Formula	Space group	Case	Theory	Computed band gap [eV]
ordered Ge0.25Si0.75O2	Pmm2	-	PBE0	6.75
Pt2Pd3Ge2Sn3	P3m1	at 2 GPa	r2SCAN meta-GGA	0.00